r2SCAN+rVV10 run on Hg3As4O8 in #14 finished: K_0 = 32 GPa
rev-vdW-DF2 run on Li2MgPd2 in #166 finished: magnetic moment = 0.00 Bohr magnetons per atom
r2SCAN+U+rVV10 run on Co2(TeO3)Cl2 in #11 finished: mean atomic volume = 16.5 Å3/atom
r2SCAN's bands fitted to HSE06's (with spin-orbit coupling) run on Cs2Te (caesium telluride) in #62, temperature: 600, bands: hse06, doping: 21 finished: HSE06+SOC band gap of the bands used (negative for band overlap) = 2.51 eV
Boltzmann equation in r2SCAN run on B2CS in #122 finished: lattice thermal conductivity (κ_xx + κ_yy + κ_zz)/3 at 300 K (r2SCAN, BTE) = 136.49 W/mK, lattice thermal conductivity along the least conductive direction at 300 K (BTE, r2SCAN) = 131.39 W/mK, r2SCAN Boltzmann-transport lattice thermal conductivity anisotropy (highest/lowest direction) at 300 K = 1.12, average phonon linewidth-to-frequency ratio at 300 K from the Boltzmann transport equation with r2SCAN = 0.10 %, ratio of coherence conductivity κ_c to total lattice thermal conductivity κ_L at 300 K (BTE with the r2SCAN functional) = 0.00 %
DFT (r2SCAN) run on Zr9S2 in #14, (10-1) surface finished: work function Φ = 3.36 eV
r2SCAN+rVV10 run on SeO2 (selenium(IV) oxide) in #19, (101) surface finished: ionisation energy = 7.56 eV
DFT (r2SCAN) run on YGaH in #63 finished: mean atomic volume = 15.8 Å3/atom